Calculated properties

The Va$_{Hf}$-H$_{i}$ associate in monoclinic hafnium oxide (P2$_{1}$/c) (net spin 0 μB at charge +1 and 1 μB at charge 0, in a metastable form at charge 0) was studied in HISS (remark: a lower electronic state was found; the carrier changes its orbital on the way; one vibration describes it poorly; the host also self-traps holes; such barriers missed their lab check, and real ones can be far lower), where its classical hole trapping barrier from configuration-coordinate potential energy curves, defect charge 0 before capture equals 0.13 eV and its Marcus barrier for hole capture in charge state 0 equals 0.15 eV.
The As$_{Si}$-Cl$_{i}$ associate in diamond cubic silicon (net spin 0 μB at charge +2 and 1 μB at charge +1) was studied in HSE (remark: one charge is never the lowest (negative U); the pair isn't bound at some charges; from an extrapolated curve; such barriers missed their lab check, and real ones can be far lower), where its classical hole trapping barrier from configuration-coordinate potential energy curves, defect charge +1 before capture equals 0.08 eV.
Vanadium (V, which isn't a vacancy) on Ga's site in beta-Ga2O3 (C2/m) (on the Ga site with 6 O neighbours at a mean 2.00 Å, net spin 1 μB at charge +1 and 2 μB at charge 0) was studied in DD-r2SCAN (remark: such barriers missed their lab check, and real ones can be far lower), where its classical barrier to electron trapping by the defect in charge state +1, from configuration-coordinate curves equals 0.70 eV and its Marcus barrier for electron capture in charge state +1 equals 0.73 eV.